Calculated properties

compound	case	theory	remark	result
SiH2(NEt2)2 adsorbed on Si(111), with one CH3 on each top Si atom	coverage 0.65 per nm², intact	RPBE-D3//r²SCAN+rVV10	not checked against measurements	adsorption energy (negative if bound) -0.53 eV
NF3 on a clean germanium (100) surface, p(2×2) reconstruction with asymmetric (buckled) dimers	coverage 0.78 per nm², intact	r²SCAN+rVV10	this method missed its lab check; at best metastable, as a reacted form is lower in r2SCAN+rVV10	adsorption energy (negative if bound) -0.26 eV
HI adsorbate on the Si termination of hexagonal MoSi2(10-11)	-	r²SCAN+rVV10//rev-vdW-DF2	the same calculation in rev-vdW-DF2 missed its lab check; some starts fell apart, so it may be short-lived	adsorption energy E_ads (negative = bound) -0.32 eV
CoCp(CO)2 adsorbed on bare α-Al2O3(0001)	coverage 0.73 per nm², intact	ωB97M-V//r²SCAN+rVV10	not checked against measurements	adsorption energy (negative if bound) -1.46 eV
trimethyl(pyrrolidino)silane adsorbed on amorphous SiO2 with 4.1 Si-CH3 per nm²	coverage 0.69 per nm², intact	rev-vdW-DF2//r²SCAN+rVV10	not checked against measurements; one small patch, and a learned potential made the glass	adsorption energy (negative if bound) -0.61 eV
dicobalt hexacarbonyl tert-butylacetylene adsorbed on 4H-SiC(0001), with one H on each top Si atom	coverage 0.64 per nm², intact	HSE06-D3//r²SCAN+rVV10	not checked against measurements	adsorption energy (negative if bound) -0.81 eV
C2H4 adsorbate on the clean (110) surface of tantalum	coverage 0.81 per nm², intact	RPBE	the same calculation in r2SCAN+rVV10 missed its lab check; at best metastable, as a reacted form is lower in r2SCAN+rVV10	adsorption energy (negative if bound) -1.33 eV
HF over fluorinated rutile TiO2(110) bearing F at 5.2 nm⁻² in terminal and 5.2 nm⁻² in bridging sites	coverage 0.87 per nm², intact	RPA@PBEsol//r²SCAN+rVV10	not checked against measurements; depends on the slab's thickness; the surface is metastable, as it has a lower form	adsorption energy (negative if bound) -0.17 eV
SiMe3(OEt) adsorbed on Mo(110), with half a layer of O in threefold hollows (2×1)	coverage 0.89 per nm², intact	r²SCAN+rVV10	not checked against measurements; at best metastable, as a reacted form is lower in r2SCAN+rVV10	adsorption energy (negative if bound) -0.91 eV
CH2CF2 on Ir(111)	-	optB88-vdW//rev-vdW-DF2	the same calculation in rev-vdW-DF2 missed its lab check	adsorption energy E_ads (negative = bound) -1.45 eV; formation energy relative to CH4(g), HF(g) and H2(g) 2.22 eV
SiH(NMe2)3 adsorbed on hydroxylated monoclinic HfO2(-111), with 2.3 terminal OH, 2.3 bridging OH and 2.3 H2O per nm²	coverage 0.76 per nm², intact	rev-vdW-DF2//r²SCAN+rVV10	not checked against measurements	adsorption energy (negative if bound) -0.79 eV
SiCl4 adsorbed on β-Si3N4(0001) with 6.0 Si-H and 6.0 NH per nm²	coverage 0.67 per nm², intact	rev-vdW-DF2//r²SCAN+rVV10	not checked against measurements	adsorption energy (negative if bound) -0.35 eV
HfBr4 adsorbed on Si-terminated HfSi(210) (axes b < c < a)	-	RPBE//rev-vdW-DF2	the same calculation in rev-vdW-DF2 missed its lab check	adsorption energy E_ads (negative = bound) -1.13 eV; formation energy relative to Hf(s), HBr(g) and H2(g) -6.63 eV
SiH3(NMe2) adsorbed on Si0.5Ge0.5(100), with OH on each dimer's Si and H on its Ge, on alternate sides of the row	coverage 0.82 per nm², intact	r²SCAN+rVV10	not checked against measurements; one random arrangement of the alloy	adsorption energy (negative if bound) -0.69 eV
O* on hydroxylated m-ZrO2(001) at 7.5 bridging OH per nm²	coverage 0.93 per nm²	HSE06-D3//r²SCAN+rVV10	not checked against measurements; a bond of the surface opens	adsorption energy (negative if bound) -2.10 eV; E_ads (vs. ½ O2) 0.61 eV
MoF6 adsorbed on Co(0001) bearing a monolayer H overlayer in fcc hollows	coverage 1.19 per nm², intact	r²SCAN+rVV10	not checked against measurements	adsorption energy (negative if bound) -0.63 eV
AlH(CH3)Cl adsorbed on an aluminum-terminated γ-TiAl(110) slab	-	rev-vdW-DF2	this method missed its lab check	adsorption energy E_ads (negative = bound) -1.78 eV; energy of formation from Al(s), CH4(g), HCl(g) and H2(g) -1.81 eV
SiCl4 adsorbed at the fluorinated (10-10) face of wurtzite ZnO, 11.9 F per square nanometre	coverage 0.75 per nm², intact	r²SCAN+rVV10	not checked against measurements; the surface is metastable, as it has a lower form; at best metastable, as a reacted form is lower in r2SCAN+rVV10	adsorption energy (negative if bound) -0.54 eV
benzotriazole adsorbed on bare RuO2(110)	coverage 0.85 per nm², intact	vdW-DF2	the same calculation in r2SCAN+rVV10 missed its lab check; at best metastable, as a reacted form is lower in r2SCAN+rVV10	adsorption energy (negative if bound) -1.72 eV
NMe3 adsorbed on bare α-MoO3(010)	coverage 0.77 per nm², intact	rev-vdW-DF2//r²SCAN+rVV10	the gap nearly closes, so it's sensitive to the cell and method	adsorption energy (negative if bound) -0.59 eV
CH3NCH2 adsorbed on silicon-terminated C54-TiSi2(111) after deposition of 8.8 at./nm² of silicon	1.36 nm² cell	RPBE//rev-vdW-DF2	the same calculation in rev-vdW-DF2 missed its lab check on clean surfaces	adsorption energy E_ads (negative = bound) -0.39 eV; adsorption energy difference from the bare surface (positive if weaker) 0.38 eV
SiMe3(NMe2) adsorbed on bare hexagonal La2O3(0001)	coverage 0.83 per nm², intact	ωB97M-V//r²SCAN+rVV10	not checked against measurements	adsorption energy (negative if bound) -1.01 eV
atomic O adsorbed on a free monolayer of h-BN	coverage 0.74 per nm²	r²SCAN+rVV10	not checked against measurements	adsorption energy (negative if bound) -1.61 eV; E_ads (vs. ½ O2) 1.22 eV
IrI3 on the mixed aluminum/iridium-terminated IrAl (110) surface	-	RPBE//rev-vdW-DF2	the same calculation in rev-vdW-DF2 missed its lab check; some starts fell apart, so it may be short-lived	adsorption energy E_ads (negative = bound) -3.95 eV; formation energy relative to Ir(s), HI(g) and H2(g) -2.42 eV
NiCp(NO) adsorbed on Ni/Si-terminated NiSi(111)	-	RPBE//rev-vdW-DF2	the same calculation in rev-vdW-DF2 missed its lab check	adsorption energy E_ads (negative = bound) -1.33 eV; reaction energy of formation from solid nickel and the gases CH4, NH3, H2O and H2 8.27 eV
SnCl4 adsorption complex on an isolated two-dimensional MoS2 single layer	coverage 0.72 per nm², intact	HSE06-D3//r²SCAN+rVV10	not checked against measurements	adsorption energy (negative if bound) -0.70 eV
SiH3I on Cu(111)	-	r²SCAN+rVV10//rev-vdW-DF2	the same calculation in rev-vdW-DF2 missed its lab check	adsorption energy E_ads (negative = bound) -1.11 eV; formation energy relative to SiH4(g), HI(g) and H2(g) -1.80 eV
atomic O adsorbed on diamond(111), with one H on each top C atom	coverage 1.14 per nm²	HSE06-D3//r²SCAN+rVV10	not checked against measurements; the gap nearly closes, so it's sensitive to the cell and method; at best metastable, as a reacted form is lower in r2SCAN+rVV10	adsorption energy (negative if bound) -0.13 eV; E_ads (vs. ½ O2) 2.58 eV
HBr on fluorinated cubic bixbyite Y2O3(111) with F_br at 3.1 nm⁻²	coverage 0.52 per nm², intact	RPBE-D3//r²SCAN+rVV10	not checked against measurements; at best metastable, as a reacted form is lower in r2SCAN+rVV10	adsorption energy (negative if bound) -0.33 eV
CH3Cl on W(110)	-	optB88-vdW//rev-vdW-DF2	the same calculation in rev-vdW-DF2 missed its lab check	adsorption energy E_ads (negative = bound) -0.67 eV; formation energy relative to CH4(g), HCl(g) and H2(g) 0.15 eV